We ran MS-B86bl on an In substitutional on Mg in MgNi4Sb in F-43m, No. 216 (1 out of 4) and found that its average DOS within approximately ±0.4 eV of the Fermi level is 0.873 states/eV per atom. When the (11-20) surface plane of Pt2CuZn in R-3m, No. 166 (8.3-Å-thick slab) is calculated with MACE-MPA-0 (machine-learned potential), the surface energy per unit area is 1.55 J m-2. We ran r2SCAN+rVV10 on Hf2ZrNi4Ge2Si2 in Imm2 and found that its E_form is -0.84 eV/atom. When the (100) surface plane of UVC2 in Pnma, No. 62 (5.5-Å-thick slab) is calculated with PBEsol, the surface energy per unit area is 3.45 J m-2. When a S substitutional on Br (2-fold site) in CsBr3 in R-3m, No. 166 (1 out of 24) is calculated with OFR2, the total magnetic moment per cell is 1 Bohr magnetons and the max. atomic spin moment ms is 0.428 Bohr magnetons. We ran HSE06 on ordered MnAl0.25Ga0.75Ge in I4mm, No. 107 (remark: doubtful) and found that its E_form is -0.06 eV/atom. When a Hf substitutional on Y in Y2RuNi in P4/mmm, No. 123 (1 out of 16) is calculated with PBEsol, the energy of substitution is -0.49 eV. We ran HISS on TaCoNiSi3 in R3m, No. 160 (remark: doubtful: the average over energy may be far from the value at the Fermi level itself, and can even change the other way) and found that its average DOS within approximately ±0.4 eV of the Fermi level is 0.129 states/eV per atom. We ran LDA on the (10-10) surface plane of Sc6Sn2Si in P-62m, No. 189 (13.3-Å-thick slab) and found that its theoretical bandgap is 0.00 eV. We ran BEEF-vdW on the (010) surface of Fe5As in Cmmm (17.8 Å film) and found that its total magnetic moment per atom is 1.78 μB/atom. We ran HSE06 on an Y substitutional on Sc (6-fold site) in Sc8C3NS3 in R-3m, No. 166 (1 out of 16) and found that its average DOS within approximately ±0.4 eV of the Fermi level is 0.209 states/eV per atom. When CoAsP in P21/c, No. 14 is calculated with HSE06, the E_form is -0.40 eV/atom. We ran PBEsol on a (110)-cut slab of MnPtCuAl (ca. 11 Å thick) and found that its theoretical bandgap is 0.00 eV. When the (11-20) surface of La2CoNiO6 in R-3 (5.4 Å film) is calculated with HSE06 (remark: doubtful), the E_vac − E_VBM is 6.52 eV. We ran MACE-MPA-0 (machine-learned potential) on the (101) surface plane of Ti3Ru2Pt in P4/mmm, No. 123 (5.9-Å-thick slab) and found that its surface energy per unit area is 2.28 J m-2. We ran WC on a Sn substitutional on vanadium in VRh3 in Pm-3m, No. 221 (1 out of 8) (remark: doubtful: it includes the strain energy of another functional's geometry) and found that its energy of substitution is 0.45 eV. When the (101) surface of TiTa4Nb5 in P4/mmm (9.6 Å film) is calculated with HSE06, the work function φ is 3.64 eV. We ran PBEsol on CaPt3Al2 in P6/mmm, No. 191 and found that its average DOS within approximately ±0.4 eV of the Fermi level is 0.304 states/eV per atom, its Voigt–Reuss–Hill shear modulus is 80.89 GPa, its E_VRH is 205.4 GPa, its elastic stiffness c11 is 258.5 GPa, its elastic stiffness c12 is 74.85 GPa and its elastic stiffness c13 is 93.62 GPa. When the (110) surface of Zn2ZrGe2 in Cmcm (11.2 Å film) is calculated with SG4, the average DOS within approximately ±0.2 eV of the Fermi level is 0.391 states/eV per atom. We ran PBEsol on a Pb substitutional on Ag in L1₂-ordered Pt3Ag (1 out of 8) and found that its average DOS within approximately ±0.4 eV of the Fermi level is 0.866 states/eV per atom. When the (010) surface plane of Pu in Fddd, No. 70 (9.7-Å-thick slab) is calculated with HSE06 (remark: doubtful: it includes the strain energy of another functional's geometry), the surface energy per unit area is 1.89 J m-2. We ran TM on Hf2Nb2C3 in P-1, No. 2 and found that its average DOS within approximately ±0.4 eV of the Fermi level is 0.325 states/eV per atom. When a neutral Zn self-interstitial in Zn3STe2 in C222, No. 21 (relative to the pure elements, supercell of 24 atoms) is calculated with r2SCAN+rVV10, the ΔEf is 1.97 eV. We ran SCAN+rVV10 on HgCN2 in P21/c and found that its theoretical largest Eg near the Fermi energy is 2.105 eV and its theoretical gap between the highest occupied and lowest unoccupied levels is 2.105 eV.